Calculated properties

crystal; space group; case; method; remark; result; measured
La2Au6Al intermetallic; P-3m1; -; r2SCAN+D3(BJ)-ATM; -; DOS within ~0.4 eV of EF 0.435 states/eV per atom; -
Zn3Cd2S4Se; Imm2; (1 0 0) slab, 7.9 Å film; r2SCAN+rVV10; -; ionization energy 6.13 eV; -
SrPdSb; P-6m2; -; PET-OMat-S (machine-learned potential); -; formation energy -0.90 eV atom⁻¹; -
magnesium cadmium zinc sulfide Mg3Cd2ZnS6; P3m1; neutral hydrogen in an interstitial position, 48-atom cell; r2SCAN+D4; doubtful: the moment doesn't fit the electron count, so bands are partly filled on this k-mesh; "calculated largest energy gap near the Fermi level 1.516 eV; calculated occupied-unoccupied gap 0.000 eV"; -
Mg8SiSn3; Pm-3m; -; r2SCAN+D3(BJ)-ATM+SOC; -; formation energy -0.23 eV atom⁻¹; -
Y6PAs5; C2/m; barium on the yttrium site (site 1 of 2), 1 in 18; HSE06; -; DOS within ~0.4 eV of EF 0.120 states/eV per atom; -
lanthanum yttrium oxide LaYO2; -; (11-20)-oriented film, about 13 Å thick (on the ordered crystal's own axes), with Lu for the outermost La; PBEsol; -; work function Φ 2.62 eV; -
SrSnSeTe; Pmm2; neutral Sn-on-Sr antisite, 32-atom cell; r2SCAN; -; "calculated largest energy gap near the Fermi level 0.530 eV; calculated occupied-unoccupied gap 0.530 eV"; -
YSc4CuS8; R3m; -; HSE06; -; "calculated largest energy gap near the Fermi level 2.124 eV; calculated occupied-unoccupied gap 2.124 eV"; -
Co5NiCu2 intermetallic; Pmm2; neutral nickel vacancy, 32-atom cell; PBEsol; -; "DOS within ~0.4 eV of EF 1.092 states/eV per atom; spin polarisation in the vicinity of the Fermi level -65.44 %; total magnetic moment per cell 33.87 μ_B; highest spin moment of any atom 1.681 μ_B"; -
Sr2Ga3Al intermetallic; P-6m2; tin on the gallium site (site 2 of 3), 1 in 12; r2SCAN; -; "lattice parameter a 4.371 angstrom; c lattice constant 9.635 angstrom; mean distance between the dopant and its 3 nearest neighbours 2.650 angstrom; relative variation of the volume per atom 1.320 %"; -
CsNa2F3; Immm; (010) surface, 9.1 Å film; SOGGA; -; ionization energy 6.00 eV; -
SrRhNiGa2 intermetallic; I-4m2; (1 0 0) slab, 8.2 Å film; PBEsol; -; DOS within ~0.2 eV of EF 0.566 states/eV per atom; -
vanadium sulfide V5S4; I4/m; silver on the vanadium site (12-fold site), 1 in 15; HSE06; -; substitutional energy 4.02 eV; -
titanium platinum nickel germanide Ti3Pt2NiGe3; Imm2; -; r2SCAN; -; "calculated largest energy gap near the Fermi level 0.834 eV; calculated occupied-unoccupied gap 0.834 eV"; -
lithium oxide Li2O; P42/mnm; sulfur on the oxygen site, 1 in 8; PBE0; -; "calculated largest energy gap near the Fermi level 4.984 eV; calculated occupied-unoccupied gap 4.984 eV"; undoped Li2O (Fm-3m): band gap = 8.0 eV (single crystal)
corundum-type Ga2O3; -; (11-20) slab, 5.0 Å film; HSE06; -; surface formation energy 1.46 J/m2; -
calcium palladium nickel phosphide CaPdNiP2; I-4m2; (1 0 0) slab, 8.0 Å film; r2SCAN; -; surface formation energy 1.10 J/m2; -
scheelite ZrGeO4; -; vanadium on the germanium site, 1 in 8; r2SCAN+rVV10; -; "total magnetic moment per cell 1 μ_B; highest spin moment of any atom 0.793 μ_B"; -
Cd3S2Te; P63mc; (10-10) slab, 11.1 Å film; HISS; -; ionization energy 5.82 eV; -
Mo3NbSe7Te; P1; aluminum on the molybdenum site (next to 5 Se and 1 Te), 1 in 6; r2SCAN+D3(BJ); -; DOS within ~0.4 eV of EF 0.498 states/eV per atom; -
NbMnIrAl intermetallic; F-43m; (1 1 0) slab, 10.7 Å film; HSE06; doubtful; conduction band minimum below the vacuum level 4.55 eV; -
calcium silver zinc germanide Ca2AgZn4Ge3; P-4m2; neutral germanium vacancy (5-fold site), 30-atom cell, from the pure elements; PBEsol; -; formation energy E_f 1.41 eV; -
Sc7NiBr12; R-3; neutral Ni-on-Sc antisite (next to 6 Br), 40-atom cell; HSE06; doubtful; "calculated largest energy gap near the Fermi level 0.948 eV; calculated occupied-unoccupied gap 0.617 eV"; -